Simulation summary

compound  space group  theory  remark  result
Rb$_2$SnCl$_6$(100) on a K$_2$PdCl$_4$(001) substrate  -  r2SCAN+rVV10 with HSE06 band edges  -  valence offset (film less substrate) -1.14 eV; conduction offset (film less substrate) -0.417 eV
RbF(100) on a rhombohedral BaTiO$_3$(11$\bar{2}$0) substrate  -  r2SCAN+rVV10 with HSE06 band edges  -  valence offset (film less substrate) -2.16 eV; conduction offset (film less substrate) 1.92 eV
trigonal La$_2$O$_3$(0001) covered by Pt(100), lattice match 2  -  r2SCAN+rVV10 with HSE06 band edges  this method failed a lab check: a barrier's change between two metals on one substrate  electron barrier 3.19 eV; hole barrier 2.08 eV
GaInTeO$_6$  P321, #150  G0W0@r2SCAN, before the exciton  -  calculated band gap by G0W0, before the exciton 3.70 eV
Pa-3 CuS2(100) on P4/nmm Ba2OTe(001)  -  r2SCAN+rVV10 with HSE06 band edges  this method failed a lab check: a barrier's change between two metals on one substrate  electron barrier 2.11 eV; hole barrier 0.306 eV
Pm-3m TmAu(110) on Ia-3 In2O3(110)  -  r2SCAN+rVV10  this method failed a lab check: work of separation  work of separation 3.22 J/m²
CaSe(100)/TiNiSn(100) stack  -  r2SCAN+rVV10  -  work of separation 1.60 J/m²; shortest distance across 2.50 Å; interface dipole -1.63 eV
amorphous Al0.5La0.5O0.91N0.39 on GaN  -  r2SCAN meta-GGA  a learned potential made the glass  insulator density 4.84 g/cm³; insulator's optical permittivity 4.09
GaAs(110) on a ScAl$_3$N$_4$(010) [wurtzite (11-20)] substrate  -  r2SCAN+rVV10 with HSE06 band edges  -  valence offset (film less substrate) 2.05 eV; conduction offset (film less substrate) -1.68 eV
Pd(001) bonded to CuAlO$_2$(01$\bar{1}$2)  -  r2SCAN+rVV10 with HSE06 band edges  -  electron barrier 2.05 eV
interface of In$_x$Al$_{1-x}$As (x = 0.6875) with GaAs$_{1-x}$Sb$_x$ (x = 0.9375) on a (001) InP substrate  -  HSE06 + SOC  -  electron barrier from the first layer into the second 0.581 eV; hole barrier from the first layer into the second -0.896 eV; calculated first layer's gap 1.00 eV; calculated second layer's gap 0.688 eV
hexagonal BN(0001) on an AcOCl(001) substrate  -  r2SCAN+rVV10 with HSE06 band edges  -  valence offset (film less substrate) 0.892 eV; conduction offset (film less substrate) 0.718 eV
Xe(111) on a CaAl$_4$O$_7$(110) substrate  -  r2SCAN+rVV10 with HSE06 band edges  -  valence offset (film less substrate) -1.24 eV; conduction offset (film less substrate) -0.146 eV
I-42d SiO2(101) on Immm CsS(011)  -  r2SCAN+rVV10 with HSE06 band edges  -  valence offset (film less substrate) -5.70 eV; conduction offset (film less substrate) -0.576 eV
Fm-3m CaO(100) on Fm-3m SrSe(100), fit 2  -  r2SCAN+rVV10 with HSE06 band edges  -  valence offset (film less substrate) -0.905 eV; conduction offset (film less substrate) 1.47 eV
interface of In$_x$Ga$_{1-x}$Sb (x = 0.25) with In$_x$Al$_{1-x}$As (x = 0.3125) on a (001) GaAs$_{0.258}$Sb$_{0.742}$ substrate  -  HSE06 + SOC  -  electron barrier from the first layer into the second 0.00733 eV; hole barrier from the first layer into the second 1.00 eV; calculated first layer's gap 0.463 eV; calculated second layer's gap 1.47 eV
hexagonal Si$_3$N$_4$(10$\bar{1}$0)/K$_3$As(0001) stack  -  r2SCAN+rVV10  -  work of separation 1.78 J/m²; shortest distance across 2.32 Å; interface dipole 3.56 eV
cubic ZnS(110) covered by VRh$_3$(110)  -  r2SCAN+rVV10 with HSE06 band edges  this method failed a lab check: a barrier's change between two metals on one substrate  electron barrier 1.59 eV; hole barrier 1.82 eV
LaZn(110)/CdF$_2$(110) stack  -  r2SCAN+rVV10  this method failed a lab check: work of separation  work of separation 2.31 J/m²
NbB2 on AlSb(001)  -  r2SCAN with HSE06 band edges  this method failed a lab check: a barrier's change between two contacts on one III–V crystal; this method failed a lab check: a barrier's change between two nitrides or other such compounds on Si or Ge  electron barrier 0.987 eV; hole barrier 0.584 eV
hexagonal CdS(10$\bar{1}$0)/LiH(100) stack  -  r2SCAN+rVV10  -  work of separation 0.490 J/m²; shortest distance across 1.95 Å; interface dipole 1.58 eV
Li$_2$Se(111)/SiO$_2$(110) (I$\bar{4}$2d) stack  -  r2SCAN+rVV10  -  shortest distance across 1.85 Å
Fm-3m Pt(100) on I41/amd ZrSiO4(110)  -  r2SCAN+rVV10  this method failed a lab check: work of separation  work of separation 1.04 J/m²
Cmcm Ta3N5(001) on Pm-3m LaAlO3(110)  -  r2SCAN+rVV10  -  work of separation 1.58 J/m²; shortest distance across 2.03 Å; interface dipole 0.488 eV
TaGaZn$_2$N$_4$  Pmn2$_1$, #31  r2SCAN meta-GGA  -  magnetic moment 0.00 μB per atom
NaCl(110)/CdO(100) stack  -  r2SCAN+rVV10  -  work of separation 0.585 J/m²; shortest distance across 2.38 Å; interface dipole 0.0430 eV
NaBr(100)/CaAgAs(10$\bar{1}$0) stack  -  r2SCAN+rVV10  -  work of separation 0.559 J/m²; shortest distance across 2.93 Å; interface dipole -1.08 eV
P-31m Li2ZrF6(10-10) on P42/mnm MgF2(100)  -  r2SCAN+rVV10 with HSE06 band edges  -  valence offset (film less substrate) -0.214 eV; conduction offset (film less substrate) -0.862 eV
SnSe$_2$(0001)/WSe$_2$(0001) stack  -  r2SCAN+rVV10  -  work of separation 0.276 J/m²; shortest distance across 3.63 Å; interface dipole 0.297 eV
BaF$_2$(111) on an AgGaTe$_2$(101) substrate, lattice match 2  -  r2SCAN+rVV10 with HSE06 band edges  -  valence offset (film less substrate) -4.53 eV; conduction offset (film less substrate) 3.24 eV
interface of Al$_x$Ga$_{1-x}$N (x = 0.125) with AlN on a (0001) AlN substrate  -  HSE06 + SOC  -  electron barrier from the first layer into the second 1.27 eV; calculated first layer's gap 3.58 eV; calculated second layer's gap 5.64 eV
CuAlSe$_2$(110)/AlInP$_2$(100) [zincblende (110)] stack  -  r2SCAN+rVV10  -  work of separation 1.65 J/m²; shortest distance across 2.23 Å; interface dipole 0.00661 eV